* argutite (germania), mercury dopant on a germanium site, spin state with total moment 0 μB for defect charge +2 and 1 μB for defect charge +1: HISS (remark: such values missed their lab check) Eem^vert (e⁻ capture, initial q = +2) 3.55 eV, vertical hole photoionization energy of the defect in charge state +2 1.49 eV
* a-In2O3, O atom (of a hydroxyl; neighbours In at 2.17 Å (which has 6 O), In at 2.21 Å (5 O), In at 2.38 Å (6 O); H at 0.971 Å; 0.97 Å from the defect) at interstitial H (charge +1; as a hydroxyl; nearest metals In at 2.7 Å, In at 2.7 Å, In at 2.7 Å, In at 3.2 Å and In at 3.8 Å): HSE06 ΔSCF on r2SCAN geometries (remark: a learned potential made the glass; the structure isn't a minimum in HSE06; without the cell's charged background, about 0.2 eV higher per unit of positive charge) O 1s core-level binding energy shift relative to the O average in the defect-free film 2.08 eV
* Si(110), with one F on each top Si atom, etch step F2(g) → F (on a further Si) + F (on the site's neighbour Si), with the surface's Si-Si parted (the first reaction of F2 near the Si-Si chain bond of (*Si)(*SiF)2SiF), 1.25 nm² cell: transition-state theory on r2SCAN+rVV10 (remark: this method missed its lab check on barriers; a lower path may exist; another bond may react more easily) log10 of the reaction rate per free site in s⁻¹ from the gas phase at 1 Torr and 25 °C 3.4, log10 of the reaction rate per free site in s⁻¹ from the gas phase at 1 Torr and 250 °C 3.5, log10 of the reaction rate per free site in s⁻¹ from the gas phase at 1 Torr and 600 °C 3.8, base-10 logarithm of the first-order rate constant in s⁻¹ for reaction of the adsorbed reactant at 25 °C 10.2, base-10 logarithm of the first-order rate constant in s⁻¹ for reaction of the adsorbed reactant at 250 °C 11.1
* initial complex formed between Ta(OH)F4 and H2O in the gas phase before protolytic cleavage to Ta(OH)2F3 and HF, spin-zero state: ωB97M-V//ωB97X-D3(BJ) (remark: not checked against measurements) H_rel (298 K, separated reactants as zero) -86.1 kJ mol⁻¹
* (101) surface of α-cristobalite SiO2 with 4.9 Q³ silanols per nm², reaction O-Si(NCO)3* + NH3 → O-Si(NCO)2(NH2)* + HNCO (co-reactant's ligand exchange; following O-H* + Si(NCO)4 → O-Si(NCO)3* + HNCO; the grafted Si is bonded to one O of the surface), A_cell = 1.63 nm²: HSE06-D3(BJ)//r2SCAN+rVV10 (remark: not checked against measurements; other bonds change too; the reference surface relaxed to a lower form) reaction energy from separated reactants to separated products 0.34 eV, net energy change for adsorption plus surface reaction, starting from separated reactants and excluding product desorption -0.33 eV, ΔE_des (gaseous product) 0.67 eV
* (100) ScF3 at the fivefold site, top Sc atom (originally bonded to 5 F) carrying 1 tfac (the surface has 1 F fewer; tfac = trifluoroacetylacetonate), 1.62 nm² slab cell: r2SCAN+rVV10 (remark: includes a rearrangement of the surface) Bader charge of the Sc atom 2.27 e, total Bader charge of the ligands -0.65 e, distance the Sc atom is displaced outwards 0.08 Å, shortest scandium–surface bond length 2.00 Å, CN of Sc to the surface (remaining bonds, excluding ligands) 5
* O atom adsorbed on Ru(0001) at a PF3 precoverage of 2.9 nm⁻², slab cell with a surface area of 1.02 nm²: rev-vdW-DF2 Bader charge on the adsorbate (net) -0.86 e, work function shift upon adsorption 0.01 eV, highest harmonic vibrational frequency of the adsorbate 474 1/cm
* splitting of surface-bound NbBr5 into adsorbed NbBr4 and one bromine adatom on the silicon-terminated (10-12) face of NbSi2 precovered with 7.8 chlorine atoms per square nanometer, slab cell with a surface area of 1.53 nm²: r2SCAN+rVV10//rev-vdW-DF2 (remark: the same calculation in rev-vdW-DF2 missed its lab check on clean surfaces' barriers; the layer has a lower arrangement that the search missed; the surface itself rearranges; the layer rearranges into a higher form than its reference, and a lower one may exist; any barrier to entering the layer is left out) transition-state energy relative to the gas-phase reactant -0.20 eV
* clean AlN(10-10), reaction GaCl3(g) → GaCl2* + Cl* (dissociative adsorption; GaCl2 goes to the N atom and Cl to the Al atom) at two top atoms that face each other across a trough (bare Al and bare N), 1.23 nm² cell: rev-vdW-DF2//r2SCAN+rVV10 (remark: not checked against measurements) energy of adsorption before reaction, with negative values for bound states -3.64 eV
* Mo(110)/monoclinic HfO2(010)/Mo(110) with an excess of 5.6 O atoms nm⁻², O atom (bonded to 2 Hf at 2.08 Å and 2 Mo at 2.27 to 2.41 Å; 2.4 Å from the defect's centre; 1.9 Å into the monoclinic HfO2(010) from the electrode's outer plane) at an O vacancy (4.3 Å into the monoclinic HfO2(010) from the electrode's outer plane) in a stack: LAK ΔSCF on r2SCAN geometries (remark: atoms' shifts narrowly missed their lab check; one small model of the interface; a lower structure may be missing; the oxide's binding energies are probably too high) O 1s core-electron binding energy (CEBE) from the Fermi level, with one-line calibration to experiment 530.71 eV
* hydrogenated amorphous carbon (a-C:H) with 36% H (modelled as C96H54), reaction C=C + HBr → C(Br)-CH of one molecule with one C=C bond, at one 1.34 Å bond picked for a low transition state, with the attacked C bonded to 3 C, and the double bond's other C to 1 H and 2 C at angles of 119° and 126° to the bond: r2SCAN on r2SCAN+rVV10 geometries (remark: not checked against measurements; the glass is a bond-switching model) energy of the unreacted molecule adjacent to the bond vs. the isolated molecule and guest-free glass 0.26 eV
* α-gallium nitride, tin–vacancy complex (Sn_Ga–V_Ga), charge +1, spin 3/2, about Cs symmetry, nucleus: Ga with 4 N at 1.93 to 1.94 Å, 1.94 Å from the atom with the most spin, mean of 2 alike: DD-PBE0 on HSE06 geometries (remark: the ground state is unsure; the isotropic part lacks core polarization) ⁶⁹Ga isotropic hyperfine coupling -31.9 MHz, ⁶⁹Ga anisotropic hyperfine parameter b (A∥ = a + 2b) 1.25 MHz
* bare Pt(111), ordered monolayer of the carboxylic acid C11H5F17O2 (R-COOH → RCOO* + ½ H2, R = 1H,1H,2H,2H-perfluorodecyl), 3 molecules per nm², 1 per cell: rev-vdW-DF2 (remark: not checked against measurements) ΔE_rxn per molecule (vs uncoated surface + gas, negative if favourable) -0.91 eV, area-normalized reaction energy with respect to the uncoated substrate and the vapor (negative values favorable) -2.7 eV/nm², work function Φ of the uncoated substrate 5.98 eV
* alpha-aluminum oxide (R-3c), carbon–calcium complex (C_Al–Ca_Al), charge -1, spin 1/2, about C1 symmetry, nucleus: O with 1 C at 1.35 Å and 2 Al at 1.89 to 2.08 Å, 1.35 Å from the atom with the most spin: HSE principal component of A(¹⁷O) with the smallest absolute value -25.8 MHz, intermediate-magnitude principal value of the ¹⁷O hyperfine tensor -26.5 MHz, ¹⁷O A-tensor eigenvalue of largest magnitude -64.3 MHz, core contribution to the ¹⁷O Fermi contact term 7.70 MHz
* tetragonal MoSi2(110)/graphene-bilayer coincidence interface with As replacing Si, solute coverage of one atom per 0.71 nm², surface unit cells matched 4:13, relative rotation 13.9°, 2.1% and 1.8% strain on graphene: rev-vdW-DF2 (remark: the same calculation in r2SCAN missed its lab check; an idealized interface, with no sites tried inside the graphene) Rice-Wang ΔW_sep per solute, solute retained on the cleaved MoSi2 surface (< 0 embrittling) -0.01 eV
* transition state of the gas-phase protolysis RuCp2 + HBr → RuCpBr + CpH, via the spin-singlet route: ωB97X-D3(BJ) breaking ruthenium–carbon bond distance 2.19 Å, Mayer bond order for the Ru-C bond being cleaved 2.13, breaking hydrogen–bromine bond distance 2.22 Å, Mayer bond order for the H-Br bond being cleaved 0.18, interatomic distance R(Ru-Br) of the incipient bond 3.43 Å, Mayer bond order (MBO) of the Ru–Br bond being formed 0.21
* the aqueous cleavage of the Si-O bond of Si(OH)3-OH by HF, 6 further explicit waters, etchant at 1 mol/L, associative path: ωB97M-V/SMD//B3LYP-D4 (remark: this method missed its lab check) complexation free energy at 25 °C (reactant complex minus separated reactants) 15.3 kJ mol⁻¹, ΔG‡(TS1) vs. separated reactants (Si–F formation, 25 °C) 57.7 kJ mol⁻¹, relative free energy ΔG of the adduct IM1 at 25 °C (separated reactants taken as zero) 37.9 kJ mol⁻¹, G_rel of intermediate 2 (adduct, 25 °C, reference: reactants at infinite separation) 19.5 kJ mol⁻¹, ΔG‡ for Si-O bond cleavage via TS3 measured from the separated reactants at 25 °C 22.7 kJ mol⁻¹, G(product complex) − G(separated reactants) at 25 °C -3.4 kJ mol⁻¹
* 2H-MoS2 (P63/mmc), F on S's site next to O on S's site, 2H polytype, at the measured lattice, charge -1, Cs symmetry, atom: the defect's O, with 3 Mo as neighbours: r²SCAN largest wavenumber from the one-atom partial Hessian (rest of the lattice frozen) 486 1/cm, Einstein wavenumber along the intermediate principal axis (all other atoms fixed) 480 1/cm, lowest principal Einstein frequency of the atom with the rest of the lattice held fixed 473 1/cm
* [Ag(C10H12N2O8)(H2O)]3- (solvent: water), trigonal prismatic, singlet, ligand bound by 2 amine N and 3 carboxyl O; ligand, in any protonation state: ethylenediaminetetraacetate: B3LYP-D4/C-PCM with 12 explicit outer waters average Ag–N(amine) bond length 2.492 Å, average Ag–O bond distance for coordinated carboxy groups 2.615 Å, average Ag–O distance to the coordinated water molecules 2.524 Å, nHB donated to outer-shell waters 1, number of hydrogen bonds accepted from outer-sphere water molecules 14
* intermediate complex in the ligand exchange TaHI4 + AlH3 → TaH2I3 + AlH2I in the gas phase, in the singlet state, with the new bonds and those yet to be cleaved: r2SCAN-D4//ωB97X-D3(BJ) (remark: not checked against measurements) H_rel (298 K, separated reactants as zero) -120.2 kJ mol⁻¹
* rutile tin dioxide (P4_2/mnm), silicon dopant on a tin site, electrically neutral: PBEsol (partly with r2SCAN force constants) + T-matrix (remark: not checked against measurements) f_res,min from the phonon scattering phase shifts, sharp or broad resonance 4.2 THz
* HF-mediated Si-O bond rupture of Si(C(CH3)3)(OH)2-OSiH3 in aqueous solution, a cluster model of a low-dielectric-constant film or silane monolayer, 3 extra explicit H2O, [etchant] = 1 M, associative pathway: ωB97M-V/SMD//B3LYP-D4 (remark: this method missed its lab check; the change with temperature is unreliable) overall free-energy barrier ΔG‡ (80 °C, largest climb from the reactants or any earlier minimum) 86.9 kJ mol⁻¹, log10(k_Eyring/s⁻¹) per bond at 80 °C with 1 mol/L etchant 0.0
* C substituting for Si close to the interface between SiO2 and 4H-SiC(1-100), z = 1.3 Å into a-SiO2 (z = 0 at interface 1), bonding neighbors: 4 O: TASK (remark: one site in one model; shallow levels aren't counted) charge state stable throughout the bandgap of 4H-SiC 0.00 e
* H interstitial near the GeO2–Ge(111) interface, 2.9 Å into the Ge from interface 1, bonded to 1 Ge at charge +1, bonded to 1 Ge at charge -1: HISS (remark: one site in one model; the same calculation in HSE06 missed its lab check) Fermi energy relative to the Ge VBM at which charge states 0 and -1 are equally stable 0.63 eV
* amorphous indium gallium zinc oxide with an atomic ratio of In:Ga:Zn = 1:3:6, O atom (bonded to 1 In and 3 Zn; 2.94 Å from the defect) at interstitial H (charge -1; as H on metal; nearest metals In at 1.8 Å, Zn at 1.9 Å, Zn at 2.5 Å, Zn at 3.0 Å and Zn at 3.0 Å): r²SCAN (remark: not checked against measurements; a learned potential made the glass; usually not the lowest form at this charge; without the cell's charged background, about 0.2 eV higher per unit of positive charge; with the core hole its sign may differ) initial-state O 1s core-level shift (CLS) from the mean O binding energy in the defect-free film -0.26 eV, ΔEB(O 1s, initial state) with respect to the same site in the defect-free cell -0.37 eV
* amorphous In-Zn-O with In:Zn = 2:1, O atom (bonded to 4 In; 3.28 Å from the defect) at an O vacancy with one H 3.7 Å away (charge -1; as H on metal; the missing O was bonded to 1 In and 2 Zn; the metals nearest to the vacant site are Zn at 1.7 Å, In at 1.8 Å, Zn at 1.8 Å, Zn at 3.0 Å and In at 3.4 Å): HSE06 on r2SCAN geometries (remark: such values missed their lab check; a learned potential made the glass; it may ionize in a larger cell; metals trap two of the electrons, and in HSE06 such forms are almost never as stable as charge +1) electric quadrupole coupling constant C_Q of the O-17 nucleus -2.47 MHz
* H diffusion along the Mo(110)/Ti-terminated TiN(111) coincidence interface, near-coincidence 14:13 cell, rotated through 0.8°, TiN layer under 0.2% and -2.7% in-plane strain: GGA-PBEsol (remark: the same calculation in r2SCAN missed its lab check; an idealized interface) energy change on segregation from the lowest-energy site in bulk Mo (negative if energetically favourable) -1.05 eV
* an extra Bi atom in amorphous Cu50Ta50, relaxed from the largest voids, mean over sites: r²SCAN (remark: not checked against measurements; a learned potential made the glass) E_sol vs. bulk Bi 1.74 eV
* aqueous cleavage of the Si-Ge bond of SiH2-Ge on an edge of a ten-atom cage cut from silicon and capped with H, as on a (100) face, with Si elsewhere (a cluster model of SiGe) by HF, 3 extra explicit H2O, [etchant] = 1 M, associative pathway: PBE0-D3(BJ)/SMD//B3LYP-D4 (remark: this method missed its lab check; no saddle was found, so a constrained structure stands in for it) ΔG of TS2 vs. separated reactants (Si–Ge cleavage, 25 °C) 102.6 kJ mol⁻¹
* amorphous Ga-Zn-O with Ga:Zn = 1:5, O atom (bonded to 1 Ga and 3 Zn at 1.87 to 2.12 Å), undefected host, quenched structure no. 5: r2SCAN with semicore states (remark: such values missed their lab check; a learned potential made the glass) electric quadrupole coupling constant C_Q of the O-17 nucleus -3.03 MHz
* monoclinic hafnia (P2_1/c), fluorine–indium complex (F_O–In_Hf), charge +1, spin 1/2, on the O site with 3 Hf at a mean 2.08 Å, about C1 symmetry, nucleus: F with 2 Hf at 2.13 to 2.15 Å and 1 In at 2.38 Å, part of the defect, 2.8 Å from the atom with the most spin: HSE ∫(ρ↑ − ρ↓) dV over the atom's Voronoi cell 0.000 electrons, net p-electron spin within the atom's projector augmented-wave sphere 0.001 electrons
* rock-salt MgO with 1 Zr for Mg and 1 Mg vacancy in 16 formula units, lowest arrangement found, stress-free, space group I4/mmm, pseudocubic axes a ≤ b ≤ c: r2SCAN+rVV10 (remark: not checked against measurements) lattice parameter along the a axis 4.217 Å, lattice parameter b 4.217 Å, c 4.252 Å, unit-cell volume per formula unit (V/Z) 18.91 Å3